According to LDA, polar orthorhombic (Pca21) ZrO2 with Y on 12.5% of the cation sites and compensating vacancies on 3.12% of the O sites (clamped to the polar phase's (001) plane at 0% biaxial strain, in its own lowest orientation, one quasi-random Zr28Y4O62 cell) (remark: not checked against measurements) has a smallest of the three pseudocubic lattice parameters of 5.056 Å, an intermediate edge length of the pseudocubic cell of 5.102 Å and a longest pseudocubic lattice parameter of 5.220 Å.
According to r2SCAN, antipolar o-Hf0.5Zr0.5O2 (Pbca) with 3.12% Sr cation substitution compensated by 1.56% vacancies on the O sublattice (film constrained in plane to the (001) net of the polar phase, biaxially strained by -1%, own lowest-energy orientation, alloy modeled by one Zr16Hf15SrO63 SQS) (remark: not checked against measurements) has a smallest of the three pseudocubic lattice parameters of 5.007 Å, an intermediate edge length of the pseudocubic cell of 5.133 Å and a longest pseudocubic lattice parameter of 5.225 Å.
At the r2SCAN+rVV10 level, antipolar orthorhombic (Pbca) ZrO2 with S on 1.56% of the anion sites (stress-free, Zr32O63S cell) (remark: not checked against measurements) shows a smallest of the three pseudocubic lattice parameters of 5.051 Å, an intermediate edge length of the pseudocubic cell of 5.093 Å and a longest pseudocubic lattice parameter of 5.279 Å.
According to r2SCAN+rVV10, t-Hf0.5Zr0.5O2:Pr (P42/nmc) with 18.8% Pr on the cation sublattice and 4.69% charge-compensating V_O on the O sublattice (fully relaxed Hf13Zr13Pr6O61 supercell, one special quasi-random structure) (remark: not checked against measurements; the tetragonal cell is distorted, and is tetragonal only on average; nearer to cubic than to tetragonal) has a smallest of the three pseudocubic lattice parameters of 5.169 Å, an intermediate edge length of the pseudocubic cell of 5.178 Å and a longest pseudocubic lattice parameter of 5.200 Å.